Simulation summary

When Zr2BiO2 (No. 139) is calculated with SevenNet-l3i5 (machine-learned potential), the VRH shear modulus G is 37.78 GPa, the polycrystalline Young's modulus (Hill) is 96.92 GPa, the stiffness matrix element C11 is 152.7 GPa, the stiffness matrix element C12 is 85.89 GPa, the stiffness matrix element C13 is 36.43 GPa and the stiffness matrix element C33 is 91.13 GPa. We ran PET-OMat-S (machine-learned potential) on Zn4SnGeSi2As8 (P1) and found that its VRH shear modulus G is 31.91 GPa, its polycrystalline Young's modulus (Hill) is 80.67 GPa, its max. Γ phonon freq. (computed cell) is 376.7 cm-1, its mixing enthalpy with respect to P1 Zn2GeSiAs4 and P1 Zn2SnSiAs4 is 9.406 meV/atom, its VRH Poisson's ratio is 0.264 and its longitudinal sound velocity vl (polycrystalline) is 4.536 km s⁻¹. We ran SevenNet-0 (machine-learned potential) on Co6Ni3Cu (No. 38) and found that its VRH shear modulus G is 65.28 GPa, its polycrystalline Young's modulus (Hill) is 172.8 GPa, its VRH Poisson's ratio is 0.324, its longitudinal sound velocity vl (polycrystalline) is 5.280 km s⁻¹, its isotropic aggregate VS is 2.694 km s⁻¹ and its θD from the mean sound velocity is 404.7 K. We ran Stillinger-Weber (force field) on ordered Hg0.6Zn0.4Te (No. 160) and found that its VRH shear modulus G is 16.51 GPa, its polycrystalline Young's modulus (Hill) is 44.36 GPa, its stiffness matrix element C11 is 75.73 GPa, its stiffness matrix element C12 is 37.52 GPa, its stiffness matrix element C13 is 32.56 GPa and its stiffness matrix element C33 is 68.48 GPa.